Relaxed structures from a DFT study of these cases:
- C on O's site with added H near the interface of amorphous SiO2 on amorphous InGaZnO4
- C on O's site near the interface of amorphous SiO2 on amorphous InGaZnO4

They can include metastable forms and reference structures, such as a clean host or a free molecule. Learned potentials proposed many of the starting structures, and made any amorphous part.

A periodic cell (CGa20HIn20O149Si35Zn20, charge +2, net moment 1 μB), relaxed in r2SCAN:
246
Lattice="11 0 0 0 11 0 0 0 26.3236" pbc="T T T"
Si 9.264 10.097 0.115
O 7.567 9.97 0.198
O 6.667 1.892 0.446
O 4.579 10.281 0.37
O 9.706 0.547 0.543
O 1.512 7.463 0.549
O 4.587 3.748 0.611
Zn 0.43 5.781 0.602
Zn 8.775 2.15 0.701
O 2.006 2.554 0.746
Ga 6.246 0.156 0.775
O 1.861 10.413 0.802
In 5.399 5.785 0.935
O 9.539 5.978 1.112
O 9.955 9.016 1.147
O 6.723 7.398 1.185
Zn 2.94 3.951 1.917
Ga 0.797 8.832 1.856
In 8.685 7.559 2.06
In 1.7 1.067 2.166
O 9.058 3.174 2.3
O 1.02 4.817 2.288
Zn 4.444 9.532 2.436
O 6.058 10.922 2.566
O 4.268 5.483 2.681
O 2.429 8.544 2.846
Ga 10.63 3.735 2.991
O 3.367 0.012 3.18
O 6.017 3.023 3.182
O 10.736 7.597 3.197
O 0.575 10.421 3.151
O 3.135 2.619 3.324
O 0.534 2.218 3.602
Zn 7.834 2.607 3.646
Zn 3.478 7.076 3.574
In 4.902 1.361 3.778
Ga 5.529 4.656 3.817
O 8.085 8.646 3.815
Zn 0.673 6.049 3.931
O 4.955 8.336 3.922
O 7.039 5.752 3.995
Ga 2.129 9.963 4.139
Zn 7.245 10.4 4.066
O 8.481 0.881 4.381
O 10.199 4.71 4.585
Zn 6.593 7.542 4.599
In 10.596 0.659 4.72
O 2.336 6.263 4.925
Ga 2.39 2.345 4.988
In 9.874 8.312 4.983
O 5.726 0.023 5.31
O 1.84 0.622 5.37
O 4.801 4.848 5.503
O 7.297 3.235 5.632
In 8.233 5.174 5.644
O 4.263 2.224 5.715
O 2.661 9.067 5.658
Zn 4.765 9.268 5.73
O 10.869 9.875 5.842
O 1.81 3.669 6.156
Ga 3.088 5.029 6.189
O 0.177 7.059 6.247
Zn 10.822 3.777 6.287
O 8.565 7.215 6.274
O 10.16 1.942 6.365
In 8.002 1.352 6.483
Ga 1.911 7.598 6.489
O 6.051 7.946 6.559
Ga 5.587 3.538 6.687
O 8.283 10.269 6.835
Ga 4.629 0.876 6.965
In 1.985 10.565 7.244
O 9.455 4.863 7.408
O 3.116 6.444 7.397
Ga 7.566 8.658 7.461
O 4.225 10.152 7.452
O 6.106 1.769 7.63
O 6.626 4.958 7.577
Ga 10.09 6.699 7.719
Zn 10.056 9.944 7.656
Zn 5.292 6.584 7.751
O 4.015 3.98 7.892
O 2.99 1.283 8.022
O 1.641 8.641 8.209
Zn 10.425 1.762 8.387
O 0.362 0.082 8.491
O 8.495 2.216 8.46
Ga 2.525 2.96 8.485
O 9.284 8.241 8.507
Ga 7.998 4.064 8.609
O 0.696 3.254 8.761
O 0.429 6.133 8.976
O 6.881 9.318 9.105
O 4.435 7.723 9.239
In 2.369 6.984 9.409
In 4.809 9.745 9.447
Ga 6.721 1.464 9.49
Zn 4.861 4.077 9.765
Ga 10.938 4.566 9.812
O 6.638 3.362 9.867
O 5.108 0.683 10.017
Zn 1.026 9.608 9.982
O 9.072 4.718 10.054
O 6.732 6.529 10.244
O 3.17 3.052 10.318
In 8.499 9.078 10.42
O 3.849 5.645 10.604
O 2.908 10.045 10.703
O 10.301 10.13 10.706
Ga 5.118 7.009 10.83
O 7.81 0.802 10.862
In 3.274 1.087 11.022
Ga 8.08 5.827 11.209
O 1.482 7.88 11.173
O 9.964 2.452 11.277
O 0.819 4.845 11.484
Ga 10.57 0.719 11.618
O 9.205 7.23 11.564
In 7.881 2.768 11.695
Zn 2.739 4.409 11.678
O 1.326 1.234 11.932
O 4.798 8.355 12.047
O 5.745 2.427 12.304
O 7.489 9.3 12.272
O 7.33 4.667 12.413
In 0.219 6.738 12.415
Zn 10.794 3.605 12.621
In 2.775 8.877 12.663
Zn 7.942 0.16 12.824
O 3.707 0.999 13.127
Zn 8.558 8.078 13.313
O 9.954 10.855 13.25
O 3.597 4.53 13.396
O 9.9 5.265 13.426
Ga 5.812 9.247 13.367
Si 5.236 1.449 13.535
O 2.399 6.904 13.543
O 6.102 0.066 13.581
O 8.35 1.937 13.682
In 5.778 4.119 13.715
O 10.444 8.218 13.695
O 1.363 10.048 13.87
In 1.768 1.214 14.022
O 10.972 2.441 14.101
Si 10.779 9.745 14.127
Si 3.414 5.896 14.284
O 5.082 6.257 14.366
O 4.147 9.245 14.449
O 6.921 8.145 14.477
Si 9.494 2.283 14.794
O 5.37 2.432 14.805
Si 9.084 5.218 14.863
O 7.465 5.63 14.852
Si 6.401 6.805 15.216
O 9.044 3.713 15.399
O 10.213 9.82 15.644
O 2.228 2.003 15.807
O 3.062 5.659 15.82
C 9.969 6.252 16.035
Si 4.056 9.698 16.035
O 9.685 1.315 16.058
O 0.152 5.574 16.241
O 5.372 10.57 16.34
O 2.743 10.552 16.423
H 9.792 7.147 16.622
O 7.861 10.62 16.721
Si 9.452 10.839 16.656
O 6.206 6.944 16.789
O 4.086 8.407 17.005
Si 2.498 1.054 17.065
O 4.491 3.83 17.081
Si 6.476 0.172 17.348
Si 3.431 5.029 17.266
O 6.33 1.788 17.431
Si 0.536 5.329 17.811
O 1.994 4.632 17.899
Si 5.043 7.423 17.854
O 3.787 1.477 17.955
Si 4.992 2.551 17.956
O 1.262 1.04 18.096
O 10.074 10.63 18.121
O 4.16 6.125 18.213
O 0.514 6.84 18.395
O 10.447 4.417 18.565
O 6.314 10.625 18.864
Si 10.995 0.641 18.991
O 5.742 8.092 19.151
O 10.057 1.917 19.321
O 5.301 3.096 19.45
O 2.494 7.986 19.701
Si 10.275 3.423 19.835
Si 1.039 7.291 19.842
Si 5.754 9.554 19.919
O 4.212 9.837 20.328
O 0.48 10.951 20.357
O 3.086 4.071 20.498
O 0.055 8.356 20.553
O 0.619 3.417 20.731
Si 4.661 3.836 20.723
O 9.027 3.926 20.747
O 1.171 5.959 20.73
O 5.312 5.308 20.948
Si 3.242 8.71 20.947
Si 1.699 4.509 21.179
O 6.558 9.628 21.316
Si 0.571 9.687 21.342
O 4.032 7.571 21.791
O 2.101 9.43 21.835
O 4.869 2.954 22.056
Si 5.013 6.341 22.155
Si 8.739 3.876 22.334
O 7.442 2.977 22.64
O 6.444 6.949 22.552
O 10.696 9.936 22.654
O 1.87 4.623 22.775
Si 6.607 10.291 22.819
O 5.935 0.762 22.857
O 8.89 8.021 22.875
Si 5.998 2.355 23.035
O 8.513 5.366 22.988
O 10.075 3.347 23.07
O 8.185 10.555 23.108
Si 7.874 6.834 23.252
O 4.35 5.486 23.39
Si 9.357 9.497 23.4
Si 2.892 5.005 23.95
O 5.947 9.369 23.962
O 5.642 2.779 24.563
Si 10.514 3.391 24.629
O 0.686 2.295 24.822
O 2.362 6.306 24.778
O 2.934 3.653 24.855
O 7.65 6.886 24.874
O 9.653 9.502 24.985
O 2.81 9.062 25.143
O 2.951 0.897 25.237
O 10.868 4.886 25.218
O 9.098 3.14 25.423
Si 2.175 2.342 25.46
In 8.691 5.234 25.747
In 6.26 8.365 25.678
Si 2.732 7.543 25.759
Si 3.033 10.442 25.992
Si 5.869 3.182 26.107
O 6.807 4.525 26.274
O 4.295 7.285 26.26

A periodic cell (CGa20HIn20O149Si35Zn20, charge +3), relaxed in r2SCAN:
246
Lattice="11 0 0 0 11 0 0 0 26.3236" pbc="T T T"
Si 9.268 10.117 0.111
O 7.57 9.992 0.186
O 4.582 10.294 0.37
O 9.708 0.565 0.55
O 6.66 1.912 0.467
O 4.573 3.777 0.609
Zn 0.432 5.798 0.611
O 1.506 7.483 0.555
Zn 8.763 2.157 0.725
O 2.019 2.574 0.746
Ga 6.248 0.173 0.779
O 1.858 10.432 0.799
In 5.402 5.805 0.946
O 9.542 5.991 1.125
O 9.952 9.032 1.144
O 6.726 7.418 1.203
Ga 0.789 8.855 1.848
Zn 2.937 3.974 1.918
In 8.687 7.578 2.064
In 1.689 1.089 2.158
O 9.054 3.185 2.319
O 1.014 4.833 2.299
Zn 4.432 9.555 2.422
O 6.05 10.94 2.568
O 4.263 5.502 2.686
O 2.414 8.567 2.841
Ga 10.623 3.755 3.001
O 0.562 10.447 3.149
O 3.357 0.036 3.172
O 6.008 3.042 3.184
O 10.723 7.621 3.2
O 3.131 2.644 3.324
O 0.537 2.242 3.616
Zn 3.462 7.097 3.554
Zn 7.822 2.623 3.655
In 4.89 1.383 3.773
Ga 5.521 4.673 3.82
O 8.075 8.663 3.824
Zn 0.655 6.071 3.925
O 4.936 8.36 3.908
O 7.033 5.765 3.999
Ga 2.121 9.986 4.129
Zn 7.231 10.417 4.064
O 8.467 0.894 4.39
O 10.187 4.728 4.599
Zn 6.569 7.557 4.566
In 10.583 0.678 4.716
O 2.322 6.284 4.911
Ga 2.366 2.364 4.974
In 9.864 8.334 4.982
O 5.708 0.045 5.31
O 1.83 0.639 5.368
O 4.793 4.875 5.508
O 7.282 3.251 5.64
In 8.223 5.188 5.649
O 2.643 9.089 5.65
O 4.25 2.248 5.717
Zn 4.75 9.283 5.714
O 10.843 9.902 5.853
O 1.801 3.681 6.162
Ga 3.071 5.046 6.162
O 0.166 7.078 6.24
Zn 10.809 3.788 6.292
O 8.56 7.23 6.291
O 10.147 1.954 6.371
In 7.988 1.369 6.485
Ga 1.9 7.614 6.466
O 6.034 7.952 6.532
Ga 5.569 3.551 6.684
Ga 4.617 0.885 6.947
O 8.245 10.292 6.874
In 1.963 10.584 7.232
O 9.442 4.88 7.428
O 3.101 6.455 7.378
Ga 7.546 8.653 7.446
O 4.209 10.163 7.439
O 6.086 1.78 7.636
O 6.608 4.967 7.589
Zn 5.258 6.592 7.707
Ga 10.067 6.729 7.705
Zn 10.027 9.971 7.659
O 4.01 3.997 7.895
O 2.979 1.288 8.032
O 1.639 8.655 8.201
Zn 10.406 1.774 8.39
O 0.345 0.093 8.505
O 8.477 2.233 8.464
Ga 2.519 2.975 8.465
O 9.274 8.263 8.513
Ga 7.98 4.078 8.613
O 0.685 3.268 8.738
O 0.396 6.175 8.98
O 6.839 9.231 9.11
O 4.425 7.728 9.224
In 2.359 6.983 9.379
In 4.786 9.75 9.423
Ga 6.692 1.473 9.479
Zn 4.859 4.112 9.743
Ga 10.92 4.587 9.763
O 6.633 3.367 9.895
Zn 1.021 9.61 9.938
O 5.096 0.673 10.029
O 9.06 4.699 10.084
O 3.162 3.059 10.309
O 6.641 6.361 10.32
In 8.472 9.099 10.4
O 3.791 5.665 10.573
O 2.878 10.056 10.704
O 10.303 10.073 10.717
O 7.793 0.765 10.828
Ga 5.071 7.017 10.823
In 3.241 1.097 10.991
Ga 8.057 5.785 11.247
O 1.48 7.884 11.163
O 9.945 2.39 11.253
O 0.823 4.838 11.43
Ga 10.55 0.665 11.607
O 9.146 7.224 11.577
In 7.884 2.739 11.675
Zn 2.735 4.425 11.656
O 1.285 1.256 11.947
O 4.758 8.347 12.049
O 7.434 9.276 12.241
O 5.728 2.436 12.272
In 0.166 6.766 12.298
Zn 10.916 3.493 12.52
O 7.466 4.628 12.576
In 2.746 8.887 12.652
Zn 7.904 0.128 12.784
O 3.671 1.025 13.102
O 9.911 10.793 13.235
Zn 8.492 8.102 13.321
Ga 5.746 9.282 13.342
O 3.628 4.583 13.365
O 10.048 5.25 13.362
O 6.067 0.083 13.536
Si 5.204 1.458 13.503
O 8.323 1.882 13.648
O 2.455 6.945 13.58
In 5.741 4.1 13.656
O 10.393 8.144 13.766
O 1.317 10.019 13.866
In 1.74 1.183 14.025
O 10.935 2.451 14.106
Si 10.738 9.703 14.13
Si 3.465 5.927 14.29
O 5.173 6.213 14.426
O 4.093 9.304 14.432
O 6.83 8.308 14.532
Si 9.13 5.196 14.68
Si 9.443 2.272 14.754
O 5.348 2.435 14.777
O 7.733 6.002 14.811
Si 6.455 6.912 15.234
O 8.919 3.738 15.277
O 10.193 9.827 15.649
O 2.214 1.985 15.797
O 3.06 5.636 15.814
C 10.201 6.022 15.992
Si 4.051 9.715 16.027
O 9.62 1.345 16.053
O 5.36 10.6 16.323
O 0.074 5.218 16.391
H 10.123 6.987 16.513
O 2.736 10.54 16.474
O 7.853 10.594 16.741
Si 9.433 10.857 16.652
O 6.284 6.939 16.817
O 4.587 3.844 17.049
O 4.144 8.391 16.952
Si 2.5 1.062 17.073
Si 3.517 5.021 17.247
Si 6.468 0.171 17.344
O 6.361 1.789 17.416
Si 5.091 7.435 17.846
O 3.798 1.515 17.932
Si 5.031 2.555 17.945
O 2.11 4.556 17.926
Si 0.665 5.219 18.011
O 1.266 1.087 18.109
O 10.09 10.642 18.099
O 4.201 6.136 18.193
O 0.591 6.803 18.309
O 10.531 4.339 18.686
O 6.277 10.643 18.861
Si 0.02 0.612 18.999
O 5.756 8.108 19.152
O 10.066 1.855 19.413
O 5.328 3.091 19.443
O 2.527 7.952 19.692
Si 1.078 7.259 19.799
Si 5.749 9.568 19.928
Si 10.299 3.339 19.963
O 4.203 9.824 20.344
O 0.538 10.857 20.313
O 3.101 3.988 20.516
O 1.18 5.833 20.541
O 0.072 8.275 20.534
Si 4.684 3.799 20.732
O 0.645 3.331 20.849
O 9.039 3.898 20.805
O 5.304 5.283 20.951
Si 3.258 8.678 20.958
Si 1.731 4.458 21.195
Si 0.578 9.62 21.331
O 6.562 9.645 21.314
O 4.047 7.538 21.789
O 2.094 9.351 21.848
O 4.895 2.924 22.062
Si 5.036 6.318 22.163
Si 8.739 3.862 22.397
O 6.472 6.931 22.523
O 10.684 9.906 22.615
O 7.45 2.953 22.687
O 1.89 4.748 22.759
Si 6.609 10.279 22.832
O 5.933 0.744 22.905
O 8.903 8.005 22.895
O 8.515 5.353 23.039
Si 6.003 2.337 23.071
O 10.083 3.339 23.111
O 8.187 10.544 23.111
Si 7.875 6.829 23.274
O 4.387 5.481 23.415
Si 9.36 9.489 23.404
O 5.952 9.327 23.948
Si 2.914 5.03 23.964
O 5.628 2.783 24.585
Si 10.518 3.391 24.671
O 0.683 2.286 24.846
O 2.923 3.652 24.82
O 2.39 6.317 24.806
O 7.634 6.892 24.89
O 9.676 9.525 24.983
O 2.812 9.076 25.146
O 2.961 0.909 25.235
O 10.881 4.888 25.241
Si 2.18 2.349 25.461
O 9.097 3.153 25.455
In 6.255 8.381 25.698
In 8.69 5.245 25.766
Si 2.737 7.565 25.779
Si 3.034 10.457 25.993
Si 5.862 3.2 26.124
O 6.805 4.538 26.288
O 4.296 7.317 26.294

A periodic cell (CGa20HIn20O149Si35Zn20, charge +1), relaxed in r2SCAN:
246
Lattice="11 0 0 0 11 0 0 0 26.3236" pbc="T T T"
Si 9.259 10.094 0.112
O 7.563 9.979 0.177
O 4.589 10.291 0.342
O 6.669 1.898 0.433
O 9.704 0.552 0.509
O 1.5 7.476 0.538
O 4.577 3.746 0.601
Zn 0.431 5.79 0.619
Zn 8.775 2.149 0.708
O 2.005 2.565 0.739
Ga 6.246 0.164 0.777
O 1.867 10.438 0.792
In 5.388 5.789 0.95
O 9.542 5.992 1.118
O 6.72 7.396 1.177
O 9.94 9.02 1.151
Zn 2.922 3.965 1.933
Ga 0.779 8.823 1.881
In 8.675 7.557 2.083
In 1.704 1.074 2.169
O 9.038 3.204 2.282
O 1.012 4.821 2.288
Zn 4.449 9.527 2.441
O 6.059 10.918 2.56
O 4.246 5.475 2.679
O 2.43 8.545 2.832
Ga 10.62 3.736 2.987
O 0.572 10.414 3.145
O 3.371 0.009 3.17
O 6.006 3.025 3.164
O 10.735 7.602 3.199
O 3.116 2.61 3.316
O 0.506 2.207 3.572
Zn 7.825 2.616 3.639
Zn 3.469 7.077 3.582
In 4.901 1.361 3.775
Ga 5.526 4.658 3.814
O 8.08 8.656 3.815
O 4.955 8.326 3.911
O 7.036 5.755 3.965
Zn 0.653 6.048 3.961
Ga 2.13 9.964 4.133
Zn 7.242 10.406 4.085
O 8.479 0.896 4.363
O 10.198 4.7 4.584
Zn 6.595 7.539 4.605
In 10.591 0.66 4.721
O 2.331 6.259 4.924
Ga 2.4 2.347 4.997
In 9.867 8.333 4.991
O 5.716 0.023 5.303
O 1.836 0.625 5.355
O 4.801 4.852 5.5
O 7.287 3.24 5.625
In 8.237 5.173 5.625
O 2.659 9.062 5.645
O 4.258 2.227 5.705
Zn 4.753 9.27 5.722
O 10.888 9.883 5.856
O 1.803 3.671 6.15
Ga 3.086 5.03 6.191
O 0.17 7.056 6.233
Zn 10.816 3.769 6.305
O 8.556 7.208 6.256
O 10.154 1.935 6.372
In 7.996 1.354 6.478
Ga 1.902 7.601 6.49
O 6.04 7.952 6.548
Ga 5.587 3.545 6.691
O 8.288 10.258 6.769
Ga 4.612 0.883 6.967
In 1.96 10.567 7.237
O 9.444 4.857 7.41
O 3.12 6.452 7.392
Ga 7.547 8.677 7.444
O 4.205 10.157 7.441
O 6.093 1.775 7.624
O 6.614 4.962 7.596
Zn 5.278 6.585 7.73
Ga 10.071 6.7 7.703
Zn 10.036 9.951 7.661
O 4.002 3.978 7.883
O 2.968 1.29 8.007
O 1.641 8.64 8.203
Zn 10.409 1.759 8.406
O 0.346 0.077 8.511
O 8.479 2.206 8.463
Ga 2.506 2.968 8.477
O 9.255 8.239 8.491
Ga 7.996 4.062 8.608
O 0.675 3.263 8.745
O 0.414 6.158 8.97
O 6.876 9.404 9.066
O 4.454 7.718 9.244
In 2.382 6.982 9.408
In 4.794 9.754 9.431
Ga 6.714 1.454 9.486
Zn 4.856 4.058 9.75
Ga 10.939 4.589 9.796
O 6.639 3.363 9.874
O 5.088 0.697 10.008
Zn 1.004 9.59 9.971
O 9.069 4.703 10.073
O 3.15 3.056 10.313
O 6.844 6.719 10.313
In 8.452 9 10.407
O 3.936 5.628 10.637
O 2.894 10.047 10.695
O 10.268 10.075 10.714
Ga 5.159 7.024 10.835
O 7.789 0.81 10.877
In 3.251 1.089 11.01
Ga 8.11 5.827 11.235
O 1.494 7.874 11.178
O 9.956 2.408 11.273
O 0.828 4.84 11.476
Ga 10.549 0.669 11.601
O 9.246 7.223 11.602
In 7.882 2.772 11.686
Zn 2.75 4.432 11.664
O 1.301 1.215 11.938
O 4.788 8.357 12.065
O 5.728 2.421 12.297
O 7.478 9.291 12.277
O 7.322 4.671 12.429
In 0.23 6.739 12.412
Zn 10.832 3.552 12.576
In 2.769 8.891 12.648
Zn 7.931 0.153 12.799
O 3.692 0.995 13.127
Zn 8.561 8.094 13.318
O 9.947 10.825 13.266
O 3.572 4.547 13.416
O 9.921 5.232 13.407
Ga 5.804 9.254 13.364
Si 5.223 1.446 13.531
O 6.095 0.07 13.59
O 2.398 6.928 13.578
O 8.345 1.922 13.68
In 5.728 4.114 13.666
O 10.446 8.181 13.768
O 1.36 10.039 13.902
In 1.752 1.204 14.016
O 10.966 2.449 14.117
Si 10.778 9.727 14.149
Si 3.414 5.916 14.3
O 5.088 6.255 14.4
O 6.906 8.185 14.508
O 4.141 9.255 14.468
Si 9.483 2.279 14.786
O 5.353 2.436 14.798
Si 9.086 5.196 14.812
O 7.516 5.702 14.852
Si 6.412 6.829 15.222
O 9.01 3.709 15.391
O 10.22 9.82 15.673
O 2.224 1.988 15.809
O 3.05 5.673 15.841
C 10.036 6.174 16.017
Si 4.058 9.699 16.045
O 9.67 1.325 16.069
O 0.14 5.476 16.278
O 5.369 10.578 16.358
O 2.747 10.54 16.469
H 9.865 7.079 16.598
O 7.864 10.613 16.743
Si 9.453 10.847 16.663
O 6.229 6.939 16.806
O 4.103 8.405 17.017
Si 2.503 1.054 17.071
O 4.518 3.842 17.073
Si 3.46 5.036 17.269
Si 6.479 0.176 17.354
O 6.343 1.793 17.432
Si 5.005 2.559 17.948
O 2.031 4.617 17.923
Si 0.58 5.308 17.863
Si 5.064 7.425 17.859
O 3.791 1.497 17.955
O 1.273 1.057 18.115
O 10.078 10.641 18.131
O 4.179 6.128 18.227
O 0.548 6.846 18.364
O 10.472 4.42 18.603
O 6.313 10.64 18.875
Si 0.005 0.643 18.998
O 5.758 8.098 19.16
O 10.064 1.917 19.34
O 5.312 3.105 19.444
O 2.511 7.992 19.695
Si 1.058 7.297 19.824
Si 10.285 3.414 19.867
Si 5.765 9.561 19.926
O 4.223 9.838 20.342
O 0.489 10.946 20.362
O 3.094 4.06 20.503
O 0.066 8.35 20.536
Si 4.672 3.831 20.723
O 1.177 5.942 20.678
O 0.63 3.406 20.757
O 9.03 3.923 20.756
O 5.317 5.304 20.951
Si 3.254 8.708 20.951
Si 1.712 4.508 21.181
O 6.576 9.633 21.316
Si 0.576 9.679 21.342
O 4.034 7.561 21.787
O 2.104 9.418 21.834
O 4.878 2.942 22.048
Si 5.02 6.338 22.159
Si 8.738 3.878 22.347
O 6.449 6.951 22.542
O 7.444 2.971 22.64
O 10.699 9.92 22.649
O 1.873 4.666 22.768
Si 6.618 10.288 22.824
O 5.943 0.757 22.862
O 8.891 8.018 22.866
Si 6.001 2.351 23.041
O 8.508 5.37 22.977
O 10.076 3.354 23.076
O 8.196 10.556 23.108
Si 7.873 6.836 23.258
O 4.358 5.484 23.391
Si 9.36 9.489 23.405
O 5.958 9.352 23.949
Si 2.893 5.024 23.956
O 5.636 2.783 24.559
Si 10.513 3.403 24.639
O 0.688 2.305 24.814
O 2.928 3.664 24.841
O 2.364 6.331 24.764
O 7.65 6.889 24.873
O 9.659 9.488 24.985
O 2.808 9.078 25.136
O 2.956 0.913 25.219
O 10.868 4.897 25.22
O 9.097 3.148 25.425
Si 2.176 2.353 25.46
In 6.246 8.372 25.69
In 8.684 5.239 25.774
Si 2.725 7.562 25.762
Si 3.037 10.46 25.987
Si 5.863 3.187 26.107
O 6.794 4.535 26.26
O 4.286 7.291 26.258

A periodic cell (CGa20HIn20O149Si35Zn20, charge +3), relaxed in r2SCAN:
246
Lattice="11 0 0 0 11 0 0 0 26.3236" pbc="T T T"
Si 9.283 10.09 0.099
O 7.587 9.982 0.222
O 4.635 10.283 0.31
O 9.762 0.538 0.497
O 6.728 1.913 0.466
O 1.562 7.467 0.543
Zn 8.85 2.144 0.6
O 4.635 3.735 0.605
Zn 0.456 5.795 0.566
O 2.059 2.543 0.747
Ga 6.261 0.177 0.76
O 1.938 10.406 0.818
In 5.431 5.79 0.899
O 9.56 5.99 1.06
O 10.001 9.024 1.129
O 6.726 7.421 1.157
Zn 3.011 3.94 1.911
Ga 0.871 8.817 1.852
In 8.694 7.573 1.986
In 1.772 1.05 2.169
O 9.163 3.193 2.2
O 1.084 4.814 2.251
Zn 4.501 9.544 2.509
O 6.052 10.943 2.548
O 4.332 5.505 2.68
Ga 10.725 3.71 2.946
O 2.556 8.557 2.85
O 10.852 7.583 3.136
O 0.634 10.398 3.17
O 3.417 0.04 3.267
O 6.08 3.02 3.258
Zn 7.889 2.518 3.412
O 3.216 2.658 3.37
O 0.604 2.2 3.595
Zn 3.619 7.109 3.638
O 8.164 8.658 3.749
Ga 5.577 4.679 3.827
In 4.963 1.367 3.893
Zn 0.785 6.043 3.872
Zn 7.339 10.4 3.943
O 7.065 5.787 3.965
O 5.065 8.396 4.067
Ga 2.178 9.952 4.156
O 8.539 0.924 4.3
O 10.314 4.66 4.564
In 10.614 0.68 4.743
Zn 6.742 7.576 4.727
O 2.397 6.288 4.933
In 9.95 8.296 4.893
Ga 2.391 2.356 4.989
O 6.029 0.105 5.296
O 1.795 0.657 5.428
In 8.396 5.103 5.447
O 4.823 4.862 5.515
O 2.71 9.119 5.701
O 4.209 2.159 5.812
O 7.262 3.338 5.782
Zn 4.908 9.467 5.793
O 10.818 9.882 5.849
O 8.628 7.109 6.077
O 1.793 3.678 6.176
Ga 3.1 5.039 6.209
O 0.209 7.087 6.213
In 7.835 1.357 6.402
O 10.05 1.954 6.376
Zn 10.814 3.746 6.364
Ga 1.933 7.63 6.473
Ga 5.595 3.621 6.742
O 6.137 8.068 6.688
O 8.258 10.393 6.978
Ga 4.455 1.106 7.33
In 1.952 10.583 7.253
O 9.351 4.868 7.439
O 3.146 6.496 7.404
O 4.258 10.301 7.509
Ga 9.986 6.737 7.595
Zn 5.249 6.685 7.747
Ga 7.468 8.89 7.678
Zn 10.028 9.939 7.653
O 6.03 1.926 7.751
O 3.887 4.003 7.835
O 6.376 4.97 7.938
O 1.642 8.691 8.204
O 2.817 1.327 8.257
Zn 10.308 1.736 8.364
O 0.306 0.088 8.51
O 8.402 2.225 8.544
Ga 2.375 3.09 8.46
O 9.139 8.238 8.483
O 0.541 3.311 8.702
Ga 7.943 4.097 8.672
O 0.369 6.241 8.862
O 4.463 7.811 9.255
O 6.878 9.538 9.331
In 2.364 7.029 9.379
Ga 6.787 1.522 9.602
Zn 4.904 4.176 9.634
In 4.763 9.835 9.57
Ga 10.875 4.71 9.727
Zn 0.968 9.658 9.969
O 5.1 0.812 10.052
O 6.661 3.425 10.106
O 9.018 4.772 10.132
O 3.156 3.187 10.231
O 6.867 6.844 10.505
O 3.926 5.711 10.595
In 8.493 9.031 10.577
O 2.837 10.178 10.703
O 10.258 10.179 10.777
In 3.137 1.222 10.866
Ga 5.131 7.084 10.851
O 7.792 0.88 11.075
O 1.536 7.969 11.107
O 0.862 4.925 11.285
Ga 8.198 5.961 11.287
O 9.863 2.536 11.489
Zn 2.816 4.459 11.633
O 9.408 7.264 11.646
Ga 10.501 0.79 11.664
O 1.245 1.45 11.908
In 7.847 2.878 11.876
O 4.779 8.555 11.932
In 0.424 6.773 12.424
Zn 0.172 3.545 12.528
In 2.746 8.986 12.64
O 7.578 9.172 12.565
O 5.973 2.787 12.789
Zn 7.969 0.174 12.94
O 3.712 1.263 12.947
O 7.609 5.097 12.884
Ga 5.762 9.364 13.277
O 9.911 10.949 13.326
O 6.064 0.171 13.388
Si 5.196 1.564 13.541
O 2.88 4.439 13.483
Zn 8.728 7.924 13.491
O 10.664 5.203 13.623
O 2.29 7.042 13.551
O 10.585 8.298 13.749
O 1.374 10.227 13.818
In 1.881 1.356 14.009
O 8.304 2.076 14.054
O 0.042 2.436 14.129
O 4.763 6.333 14.052
C 7.396 5.508 14.217
Si 3.17 5.834 14.216
Si 10.822 9.843 14.154
O 4.105 9.445 14.348
O 6.578 8.214 14.725
O 8.565 6.168 14.758
Si 9.667 2.341 14.95
In 6.69 3.432 14.931
Si 6.061 6.594 14.953
O 5.184 2.068 15.066
Si 9.954 5.232 15.055
O 9.313 3.832 15.53
H 6.689 8.749 15.535
O 10.296 9.915 15.687
O 3.034 5.673 15.805
O 2.191 1.905 15.906
Si 4.068 9.671 15.983
O 9.815 1.403 16.234
O 10.875 5.776 16.223
O 5.45 10.448 16.323
O 2.773 10.446 16.515
O 6.045 6.51 16.565
O 7.898 10.715 16.59
O 4.186 8.258 16.749
Si 9.508 10.89 16.711
Si 2.48 0.941 17.143
O 4.341 3.765 17.135
Si 3.299 5.011 17.25
Si 6.508 0.182 17.304
O 6.3 1.807 17.404
Si 0.353 5.433 17.741
Si 5.043 7.263 17.695
O 1.812 4.703 17.813
O 3.79 1.357 18.015
Si 4.915 2.503 17.998
O 1.259 0.904 18.184
O 4.065 6.092 18.204
O 9.995 10.625 18.211
O 0.395 6.908 18.385
O 10.305 4.476 18.505
O 6.441 10.597 18.8
O 5.842 8.041 18.881
Si 10.945 0.638 19.068
O 10.043 1.964 19.278
O 5.299 3.037 19.466
O 2.47 8.013 19.584
Si 10.229 3.478 19.787
Si 1.022 7.323 19.8
Si 5.834 9.462 19.773
O 4.282 9.756 20.109
O 0.358 0.008 20.48
O 3.084 4.034 20.469
O 0.596 3.486 20.64
O 0.084 8.388 20.563
Si 4.657 3.803 20.729
O 8.998 3.952 20.735
O 1.227 5.997 20.682
Si 3.278 8.707 20.807
O 5.316 5.274 20.904
Si 1.702 4.53 21.132
O 6.577 9.531 21.205
Si 0.616 9.697 21.374
O 4.066 7.565 21.651
O 2.195 9.493 21.714
O 4.878 2.937 22.07
Si 5.019 6.335 22.09
Si 8.749 3.864 22.329
O 6.459 6.918 22.49
O 7.466 2.946 22.632
O 6.001 0.717 22.741
O 1.865 4.619 22.734
Si 6.68 10.243 22.696
O 8.923 7.969 22.839
O 10.826 9.822 22.757
O 8.272 10.508 22.923
Si 6.028 2.302 23.009
O 10.117 3.352 23.02
O 8.505 5.334 23.028
Si 7.869 6.82 23.231
O 4.331 5.509 23.328
Si 9.396 9.444 23.364
Si 2.885 5.017 23.911
O 6.058 9.344 23.877
O 5.674 2.68 24.558
Si 10.552 3.407 24.582
O 2.361 6.321 24.742
O 0.716 2.31 24.816
O 2.951 3.675 24.837
O 7.634 6.899 24.848
O 9.578 9.469 24.964
O 2.833 9.071 25.121
O 2.972 0.903 25.222
O 10.898 4.898 25.182
O 9.12 3.156 25.349
Si 2.207 2.353 25.452
In 6.268 8.4 25.646
In 8.713 5.248 25.683
Si 2.761 7.547 25.727
Si 3.079 10.447 25.971
Si 5.909 3.17 26.08
O 6.826 4.529 26.205
O 4.327 7.275 26.201
